Computed values

Calculations on orthorhombic Cu7PtAu (Imm2) with r2SCAN yield a mean interatomic distance between copper and its 12 nearest neighbouring atoms of 2.614 Å. Calculations on orthorhombic Cu5PdAu6In4 (Fmmm) with r2SCAN yield a mean interatomic distance between copper and its 12 nearest neighbouring atoms of 2.845 Å. Calculations on orthorhombic MnCuPt8Pd6 (Cmmm) with PBEsol yield a mean interatomic distance between copper and its 12 nearest neighbouring atoms of 2.713 Å. Calculations on monoclinic Ni4Au2Cu3 (C2/m) with r2SCAN yield a mean interatomic distance between copper and its 12 nearest neighbouring atoms of 2.593 Å.